Formula; Symmetry; System; Theory; Result
Tl2SnCl2F2; I4/mmm; 119Sn Mössbauer spectroscopy; r²SCAN+rVV10; "chemical isomer shift of tin relative to SnO2 or CaSnO3 4.30 mm/s; tin quadrupole splitting Δ -0.30 mm/s; EFG tensor eigenvalue Vzz for Sn 3.66 ×10²¹ V/m²; asymmetry parameter of the electric field gradient at Sn 0.00"
YbRhF6; Fm-3m; -; HSE06; calculated E_gap 3.92 eV
NdAuSn; P63mc; -; r2SCAN; "C11 150 GPa; C12 73.4 GPa; C13 51.5 GPa; C33 104 GPa; C44 54.2 GPa"
LiBa2UTe5; Cmc21; -; r²SCAN+rVV10 shifted to the HSE06 gap; "refractive index at 589 nm for light polarized along a 2.63; index of refraction for b-polarized light (589 nm) 2.93; refractive index along the c axis at 589 nm 2.54"
GeP; P-3m1; -; r²SCAN+rVV10; "mean Bader atomic volume of germanium 17.9 Å³; mean Bader atomic volume of phosphorus 25.8 Å³"
NaMnI3; P21/m; -; r²SCAN+U+rVV10 shifted to the HSE06 gap; "direct optical absorption onset E_onset at 1 μm⁻¹ 4.06 eV; calculated absorption onset relative to the band gap 0.41 eV; direct optical absorption onset E_onset at 10 μm⁻¹ 4.43 eV; optical absorption coefficient for vertical transitions at a wavelength of 589 nm 0.00 per μm; ideal solar cell efficiency η (thickness L = 0.5 μm, direct absorption) 0.1 %"
LuGa; Cmcm; -; r2SCAN; "interband imaginary permittivity ε″ at 3 eV 8.2; interband imaginary permittivity ε″ at 5 eV 11"
Mg6Ag5Ge; P2/m; -; r2SCAN; "spectral width of the hyperbolic regime 0.00 eV; avg. Im ε_inter for λ from 800 to 2500 nm 53"
Cu5Au4Zn2; P2/m; -; r2SCAN; "bare conduction-electron plasma energy Ep 6.62 eV; minimum Drude plasma frequency over polarization directions 6.36 eV; Q_LSP (−ε′/ε″) at 633 nm 1.5; total solar absorptance of an opaque surface 24 %; luminous transmittance of a 10 nm thick film 39 %; spectral width of the hyperbolic regime 0.00 eV"
YScHg; P21/m; -; r2SCAN; "spontaneous magnetization 0.018 T; spin polarisation at the Fermi level 29 %"
Zr2Pt9Al; P4/mmm; -; r2SCAN; "plasma frequency ωp 2.76 eV; Fermi-surface rms average of vF 3.79 ×10⁵ m/s; product of electrical resistivity ρ and carrier mean free path λ 27.5 ×10⁻¹⁶ Ω m²; ħω_p,min 2.47 eV; maximum plasma energy ħω_p 2.89 eV; electrical resistivity times electron mean free path (ρ·λ) for transport along the best axis 25.0 ×10⁻¹⁶ Ω m²"
Cu4AuGa; Pmmn; -; r2SCAN; mean atomic volume 13.0 A^3/atom